{"compound": "ZnAl2Te4(100) [I-4]/Zn2SnO4(001) [Imma] [spinel (100)] junction", "method": "r²SCAN+rVV10", "ideal work of separation (W_sep) [J m-2]": 0.224, "shortest distance across the interface [angstrom]": 1.99, "dipole potential step across the interface [eV]": 0.308}
{"compound": "InTe(111) [Fm-3m]/YSi2(10-11) [P6/mmm] junction", "method": "r²SCAN+rVV10", "ideal work of separation (W_sep) [J m-2]": 0.883, "shortest distance across the interface [angstrom]": 2.70, "contact potential difference [eV]": 0.0375}
{"compound": "MnAs(10-10) [P6_3/mmc]/Sm2O2S(01-11) [P-3m1] junction", "method": "r²SCAN+rVV10", "remark": "this method failed a lab check: work of separation", "ideal work of separation (W_sep) [J m-2]": 0.678}
{"compound": "TiW(100) [Fd-3m] [bcc (100)]/TiN(100) [Fm-3m] junction", "method": "r²SCAN+rVV10", "ideal work of separation (W_sep) [J m-2]": 2.47, "shortest distance across the interface [angstrom]": 2.05, "contact potential difference [eV]": 1.02}